| Compound | Symmetry | Case | Method | Remark | Result |
|---|---|---|---|---|---|
| MnAu5 | Pmmn | ferromagnetically ordered | DFT-PBEsol | - | DOS near E_F (about ±0.4 eV) 0.385 states/eV per atom; spin polarisation near the Fermi level -29.19 %; maximum site-projected spin moment 3.958 μ_B |
| C28H22O2S4 | P21/c | at 3 GPa | rVV10 | - | softest optical mode frequency at q = 0 (negative if unstable) 12.91 cm^-1 |
| Zr5Te4 | I4/m | +0.8% (001) biaxial strain | DFT-PBEsol | - | computed energy gap 0.00 eV |
| lanthanum stannate pyrochlore | - | uniaxial [001] strain of -2% | DFT-PBEsol | - | mean atomic volume 13.8 Å3/atom |
| CrCo2 | Cmcm | - | MEAM (force field) | - | Hill shear modulus 50.85 GPa; Young's modulus (Voigt–Reuss–Hill average) 140.4 GPa; Poisson's ratio (Hill) 0.381; longitudinal sound velocity v_l (polycrystalline) 5.600 km/s; speed of sound (shear waves, polycrystal) 2.457 km/s; Debye temperature derived from elastic moduli 369.5 K |
| ordered Ta0.25Nb0.75P | P2_1/m | 3 GPa | DFT-r2SCAN | - | lattice constant a 7.235 Å; length of lattice vector b 4.925 Å; c lattice constant 8.145 Å; theoretical density 7.482 g/cm^3; mean distance to the closest neighbouring atom 2.412 Å; mean distance d_avg of the 6 nearest atoms from the P site 2.557 Å |
| Hg2Tl4SeO | P2/m | - | DFT-r2SCAN | doubtful: it relaxed to a cell whose proportions differ from the given one's by over 8%; without LO-TO splitting | highest Γ-point phonon frequency 234 cm^-1 |
| BaCu2O2 | I4_1/amd | +1.5% (110) biaxial strain | DFT-HSE06 | - | computed smallest valence-to-conduction band gap at the same k-point 2.808 eV; elastic strain energy 2.290 meV/atom; direction-averaged in-plane stress σ_ip (positive for tension) 1.586 GPa |
| Cd4STe3 | P-43m | on the lattice of Hg4STe3 | DFT-r2SCAN | - | mean distance to the closest neighbouring atom 2.700 Å; mean distance d_avg of the 4 nearest atoms from the Cd site 2.784 Å |
| Sn2Pb3Si3 | Amm2 | +1.5% biaxial strain in the (001) plane | PET-MAD-S 1.6 (machine-learned potential) | - | elastic strain energy 2.953 meV/atom; direction-averaged in-plane stress σ_ip (positive for tension) 0.991 GPa |
| Cs2NaCoC6N6 | Fm-3m | (001)-plane biaxial strain: +3.6%, cell clamped out of plane | MACE-MPA-0 (machine-learned potential) | - | elastic strain energy 8.153 meV/atom; direction-averaged in-plane stress σ_ip (positive for tension) 1.602 GPa |
| C20H16Br2 | P-1 | at 4.5 GPa | vdW-DF3-opt1 | - | electron band mass 1.23 m₀ |